Simulation summary

substitutional lanthanum on an tantalum site in a-Ta$_{39}$Al$_{14}$N$_{47}$, sample mean, one value per site by r²SCAN (remark: a learned potential made the glass) => QTAIM charge of La 1.48 e, Bader atomic volume of La 18.5 Å^3, atomic magnetic moment of La 0 Bohr magnetons, d$_{NN}$ of La 2.34 Å
orthorhombic iridium monosilicide (IrSi) (Pnma), La$_{Si}$ defect by r²SCAN => q$_{Bader}$(La) 1.36 e, La magnetic moment 0 Bohr magnetons, Ω$_{rel}$ 20.3 Å^3, closest La-Ir contact 2.67 Å, closest La-Si contact 3.03 Å
hexagonal lanthanum oxide (P$\bar{3}$m1), H$_{i}$-Zr$_{La}$, charge state +2, at the O site coordinated by 4 La at 2.37–2.45 Å by r²SCAN => mean QTAIM charge q(La) of 2 atoms 3.2 Å from the centre of the defect 2.10 e, Bader charge on a single O atom at 3.3 Å from the defect centre, the lower of 2 distinct values there -1.41 e, Bader charge of one O atom 3.3 Å from the defect center (higher value of the 2 types at that distance) -1.35 e, Bader charge of one La atom 3.5 Å from the defect center 2.09 e, Bader charge of one O atom 3.5 Å from the defect center -1.37 e, Bader charge of one La atom 3.8 Å from the defect center 2.11 e
rhombohedral lanthanum aluminate, H$_{i}$-F$_{O}$, q = 0 by r²SCAN => Bader charge of one La atom 4.9 Å from the defect center 2.14 e, Bader charge of one O atom 5.3 Å from the defect center -1.54 e
cubic Al1 Ir1 (Pm$\bar{3}$m), La$_{Ir}$ defect by r²SCAN => q$_{Bader}$(La) 0.90 e, La magnetic moment 0 Bohr magnetons, Ω$_{rel}$ 21.4 Å^3, closest La-Al contact 2.80 Å, closest La-Ir contact 2.99 Å
hexagonal tungsten carbide (WC) (P$\bar{6}$m2), La$_{W}$ defect by r²SCAN => q$_{Bader}$(La) 1.19 e, La magnetic moment 0 Bohr magnetons, Ω$_{rel}$ 10.9 Å^3, closest La-C contact 2.38 Å, closest La-W contact 2.88 Å